r2SCAN+rVV10 gives a gain peak (mostly the O-H stretch of hydrogen-bonded OH bonded to Mo and Si) in the infrared difference spectrum (after less before, reacting groups only, field normal to the surface, 20 cm-1 line width) of the step Mo(CO)6 → Mo(CO)5* + CO on α-cristobalite SiO2(101) with 4.9 single silanols per nm² (1.6 nm² cell) (remark: such values missed their lab check in r2SCAN+rVV10; the product may have lower forms) a harmonic wavenumber of 3531 cm-1.